Computed values

orthorhombic Mn5Si2 (Ibam, no. 72) / r²SCAN / total magnetic moment per atom: 0.12 μB/atom
Zn3PbSn2P6 (Fdd2) / r2SCAN+rVV10 / total magnetic moment per atom: 0.00 μB/atom
orthorhombic K2AgBi (Cmcm, no. 63) / r2SCAN+rVV10 / total magnetic moment per atom: 0.00 μB/atom
cubic Sr3MgHfSi3O12 (Ia-3, no. 206) / r²SCAN / total magnetic moment per atom: 0.00 μB/atom
orthorhombic MgSn2O5 (Cmcm, no. 63) / r²SCAN / total magnetic moment per atom: 0.00 μB/atom
orthorhombic Cu4Si (Cmcm, no. 63) / r²SCAN / total magnetic moment per atom: 0.00 μB/atom
triclinic Hf26O49Se3 (P1, no. 1) / r²SCAN / total magnetic moment per atom: 0.00 μB/atom
Ru3Cd (P-3m1) / r²SCAN / total magnetic moment per atom: 0.00 μB/atom
orthorhombic Cs4NaBiNbO3 (Cmc21, no. 36) / r2SCAN+rVV10 / total magnetic moment per atom: 0.00 μB/atom
Li3Ba4CuAs4 (P63/mmc) / r²SCAN / total magnetic moment per atom: 0.00 μB/atom
monoclinic Cu8Ge3 (C2/m, no. 12) / r²SCAN / total magnetic moment per atom: 0.00 μB/atom
trigonal Ti4Mo2Tc3 (P-3m1, no. 164) / r²SCAN / total magnetic moment per atom: 0.00 μB/atom